Computed values

Q: What does r²SCAN+rVV10 give for an inhibitor layer of butanoic acid (bound by nPrCOOH + OH* → C4H7O2* + H2O) on a-HfO2 (6.7 OH/nm²) (1.19 nm² supercell, coverage of 0.8 molecules/nm²) (remark: one patch of a glass that a learned potential made)?
A: The slab HOMO energy vs. vacuum is -5.72 eV and the conduction band minimum of the slab relative to vacuum is -1.42 eV.

Q: What does r²SCAN+rVV10 give for a full inhibitor layer of (tert-butyl)(dimethylamino)dimethylsilane (bound by SiMe2(tBu)(NMe2) + H* → SiC6H15* + C2H7N) on a-SiO2 (4.1 OH/nm²) (1.45 nm² supercell, coverage of 2.1 molecules/nm²) (remark: one patch of a glass that a learned potential made; the slab has a lower form)?
A: The slab HOMO energy vs. vacuum is -6.37 eV and the conduction band minimum of the slab relative to vacuum is -1.49 eV.

Task: estimate the r²SCAN+rVV10 result for an inhibitor layer of butanal (bound by butanal → C4H8O*) on a-Al2O3 (7.2 OH/nm²) (1.11 nm² supercell, coverage of 0.9 molecules/nm²) (remark: one patch of a glass that a learned potential made; the slab has a lower form; this layer may not form).
Answer: slab HOMO energy vs. vacuum -6.06 eV and conduction band minimum of the slab relative to vacuum -1.91 eV

Q: What does r²SCAN+rVV10 give for the etch step *Zr + *OH + HCl(g) → *Zr-Cl + H2O(g) (HCl turning OH into H2O) on hydroxylated monoclinic ZrO2(001), with 7.5 bridging OH per nm² (cell area 1.07 nm²)?
A: The highest occupied level of the slab relative to the vacuum level before reaction is -7.10 eV, the slab LUMO energy vs. vacuum before the reaction step is -2.71 eV, the vacuum-aligned highest occupied level of the product slab, free of gaseous products is -7.01 eV and the slab LUMO energy vs. vacuum after reaction, with any gas-phase product removed is -3.21 eV.

Task: estimate the r²SCAN+rVV10 result for the etch step (*N)3Si(NH2) + HF(g) + HF(g) → (*N)3SiF + HF(g) + NH3(g) (HF replacing NH2, with a second HF as the proton's relay) on (10-10)-oriented β-Si3N4 covered by NH2 and NH species at respective areal densities of 4.5 and 4.5 per nm² (cell area 1.32 nm²).
Answer: highest occupied level of the slab relative to the vacuum level before reaction -4.84 eV, slab LUMO energy vs. vacuum before the reaction step -0.72 eV, vacuum-aligned highest occupied level of the product slab, free of gaseous products -5.02 eV and slab LUMO energy vs. vacuum after reaction, with any gas-phase product removed -0.74 eV

Q: What does r²SCAN+rVV10 give for the etch step (*Ge)(*GeH)2GeH + H2O(g) + H2O(g) → (*GeH)2GeH(OH) + *GeH + H2O(g) (H2O breaking the Ge-Ge back bond, with a second H2O as the proton's relay) on Ge(110) with a monolayer of H (one on each outermost Ge atom) (cell area 1.36 nm²) (remark: its k-points omit Γ, so the gap may be too wide)?
A: The highest occupied level of the slab relative to the vacuum level before reaction is -4.97 eV, the slab LUMO energy vs. vacuum before the reaction step is -2.84 eV, the vacuum-aligned highest occupied level of the product slab, free of gaseous products is -4.84 eV and the slab LUMO energy vs. vacuum after reaction, with any gas-phase product removed is -2.70 eV.

Q: What does r²SCAN+rVV10 give for the reaction CH3* + H* → CH4(g) (recombinative desorption) at two neighbouring top atoms (Si-CH3 and Si-H) on otherwise hydrogen-covered (0001) face of 4H-SiC (cell area 0.98 nm²) (remark: its k-points omit Γ, so the gap may be too wide)?
A: The highest occupied level of the slab relative to the vacuum level before the reaction is -5.99 eV, the energy of the slab's lowest unoccupied state relative to the vacuum level before reaction is -2.84 eV and the vacuum-aligned highest occupied eigenvalue of the slab in the final state without any gas-phase product is -5.28 eV.

Q: What does r²SCAN+rVV10 give for the etch step (*N)2(*NH)GaCl → the surface without it + GaCl(g) (GaCl leaving; once the site has reacted with 1 HCl) on bare (10-10)-oriented GaN substrate (cell area 0.99 nm²)?
A: The highest occupied level of the slab relative to the vacuum level before reaction is -6.34 eV, the slab LUMO energy vs. vacuum before the reaction step is -4.35 eV, the vacuum-aligned highest occupied level of the product slab, free of gaseous products is -5.53 eV and the slab LUMO energy vs. vacuum after reaction, with any gas-phase product removed is -5.02 eV.